First-principles data

compound & space group & system & method & result \\
\hline
tungsten(VI) chloride & No. 229 & - & GLLB-SC & computed direct gap E_g,dir 3.384 eV \\
NbS2Cl2 & - & nanosheet, same cell size and shape as NbS2Br2 & DFT (r2SCAN) & electron affinity 4.1 eV \\